DFT results

formula & case & method & remark & mixing energy relative to isostructural InGaS$_2$ and InAlS$_2$ sheets [meV/atom] \\
\hline
In3Al2GaS6 & sheet & DFT-PBE & doubtful: it includes the strain energy of another functional's geometry & -5.304 \\